gaseous HfBr(NMe2), name: bromo(dimethylamido)hafnium by ωB97M-V//ωB97X-D3(BJ) (remark: the spin-orbit correction may lower a closed shell slightly too much) -> spin multiplicity of the ground state 1
amorphous Ga2O3 (a-Ga2O3), O atom (bonded to 4 Ga; 2.20 Å from the defect) at an O vacancy holding one H (charge -1; as H on metal; the missing O was bonded to 3 Ga; nearest metals Ga at 1.8 Å, Ga at 1.9 Å, Ga at 2.4 Å, Ga at 3.3 Å and Ga at 3.6 Å) by r²SCAN (remark: such values missed their lab check; a learned potential made the glass; metals trap two of the electrons, and in HSE06 such forms are almost never as stable as charge +1) -> ¹⁷O NMR quadrupolar coupling parameter C_Q 2.89 MHz, quadrupole asymmetry parameter η 0.55
gaseous [Ge(NMe2)2]2 by PBE0-D3(BJ) -> shortest Ge-N distance, centre to ligand 1.859 Å, largest Ge-N separation between central Ge and a ligand N 2.096 Å, intrinsic atomic orbital partial charge on the central germanium 0.50 e, net Bader charge on the Ge center 1.11 e, internuclear distance between the central atoms 3.140 Å
gas-phase dissociative electron attachment e⁻ + Zn(allyl)Cl → ZnCl⁻ + allyl by PBE0-D3(BJ)//ωB97X-D3(BJ) (remark: not checked against measurements) -> thermodynamic energy threshold E_thr at 0 K 0.29 eV
adsorbate-free MgO(100), reaction MgCl2(NH3)2* + 2 H* (on O) → Mg vacancy holding 2 H + MgCl2(NH3)2(g) at a top Mg atom (originally bonded to 5 O), 1.41 nm^2 surface supercell by HSE06-D3(BJ)//r2SCAN+rVV10 (remark: not checked against measurements; a state may be metastable) -> etch product desorption energy 2.81 eV
gas-phase negative ion formation via e⁻ + InH2Cl → InH2⁻ + Cl by CCSD(T)//ωB97X-D3(BJ) (remark: not checked against measurements) -> thermodynamic energy threshold E_thr at 0 K 2.78 eV
niobium, H interstitial, in the lowest-energy configuration along its migration path by r²SCAN (remark: the same calculation in PBEsol missed its lab check) -> lowest eigenvalue of the elastic dipole tensor (positive for lattice expansion) 3.5 eV, intermediate eigenvalue of the elastic dipole tensor (positive for lattice expansion) 3.5 eV, largest eigenvalue of the defect force-dipole tensor (positive when the defect expands the lattice) 3.6 eV
pristine Cu(111), Cl atom (bonded to 3 Cu of the surface; one of 3 alike) of reacted PCl3 (split into P (on Cu) and 3 × Cl (on Cu)), surface concentration Γ = 1.14 nm⁻² by RPBE ΔSCF on r2SCAN+rVV10 geometries (remark: its lab check passed, but had no case like this; other products may be lower) -> Cl 2p3/2 XPS peak position on a Fermi-referenced binding-energy scale calibrated with one measured line 198.31 eV